Simulation summary

ScZr2In3 (Cmmm) was studied in r²SCAN, where its magnetic moment equals 0.0 μB/atom. rhombohedral HfPa₃Li₃Se₈ (R-3m) was studied in r²SCAN, where its energy above the hull (EAH) equals 34 meV/atom, its cohesive energy per atom equals 4.88 eV/atom, its D_calc equals 6.87 g/cm³ and its spin-orbit-corrected formation energy per atom equals -1.513 eV/atom. monoclinic MnCo₃Li₃O₈ (C2/m) was studied in r2SCAN+U, where its nearest-neighbour Co–O distance equals 1.89 Å, its nearest-neighbour Mn–O distance equals 1.90 Å and its nearest-neighbour Li–O distance equals 2.08 Å. monoclinic PuHgCuO₅ (C2/c) was studied in r2SCAN+U, where its nearest-neighbour Pu–O distance equals 1.86 Å, its nearest-neighbour Cu–O distance equals 1.90 Å and its nearest-neighbour Hg–O distance equals 2.01 Å. Within r²SCAN, orthorhombic Ag₃GeS₄ (Pmn2₁) is found to have a heat of formation of -0.2 eV/atom. Ba4SrGaAl5 (P-6m2) was studied in r²SCAN, where its logarithmic volume derivative of the magnetic moment equals -0.22 and its bulk modulus of elasticity equals 30.3 GPa. Within r²SCAN, orthorhombic Al₄CuRu₃ (Pmmm) is found to have a V/N of 13 Å^3/atom. Within r2SCAN+rVV10, triclinic C₁₉H₁₁F₃FeO₄ (P-1) is found to have an oxygen 2p occupation number per atom of 4.4, an occupied O 2p band center relative to the valence band maximum of -5.95 eV, a fluorine 2p occupation number per atom of 5.1 and an occupied F 2p band center relative to the valence band maximum of -6.40 eV. Within r2SCAN+rVV10, Bi11Sb (Cm) is found to have a plasma energy ħω_p of 1.84 eV, an RMS Fermi velocity of 7.71 ×10⁵ m/s, a product of resistivity and mean free path of 117 ×10⁻¹⁶ Ω m², an ωp,min of 1.79 eV, a plasma frequency along the direction where it is highest of 1.89 eV and a ρλ along the most favorable axis of 115 ×10⁻¹⁶ Ω m². orthorhombic In₅Sb (Amm2) was studied in r²SCAN, where its imaginary dielectric function ε2 (interband only) at 0.5 eV equals 149, its imaginary dielectric function ε2 (interband only) at 0.75 eV equals 132, its imaginary dielectric function ε2 (interband only) at 1 eV equals 89, its imaginary dielectric function ε2 (interband only) at 1.25 eV equals 66, its imaginary dielectric function ε2 (interband only) at 1.5 eV equals 41 and its imaginary dielectric function ε2 (interband only) at 2 eV equals 24. Within r²SCAN, monoclinic GaPt₆Ba₂Sb (C2/m) (remark: metallic, and in good metals electrons carry most of the heat) is found to have a K/G of 2.80, a longitudinal elastic wave velocity (vl) of 3.51 km s⁻¹, a shear wave velocity of 1.73 km s⁻¹, an average elastic wave velocity vm of 1.94 km s⁻¹, a Debye temp. of 203 K and a κ_min of 0.48 W m-1 K-1. Within r²SCAN, triclinic K₂Cl₃F₆ (P-1) is found to have a magnetic moment of 0.0 μB/atom.